| Formula | Symmetry | System | Functional | Remark | Seebeck coefficient at 300 K (doping 1e+18 per cm³) [μV/K] | Seebeck coefficient at 300 K (doping 1e+19 per cm³) [μV/K] | Seebeck coefficient at 300 K (doping 1e+20 per cm³) [μV/K] | Seebeck coefficient at 300 K (doping 1e+21 per cm³) [μV/K] |
|---|---|---|---|---|---|---|---|---|
| BiInO3 | Pna21 | holes | HSE06+SOC | - | 765 | 567 | 369 | 177 |
| triclinic CaMgP$_2$O$_7$ | P-1, #2 | holes in the valence band | HSE06+SOC | The holes are so heavy that they may hop rather than move in bands, which the calculation assumes | 752 | 554 | 355 | 154 |
| SnTe2S6 | C2/m | electrons | HSE06+SOC | - | -376 | -189 | -71 | -34 |
| rhombohedral ordered Sr$_{0.5}$Ca$_{0.5}$Te | R-3m, #166 | electron carriers | r2SCAN+SOC | - | -484 | -289 | -117 | -29 |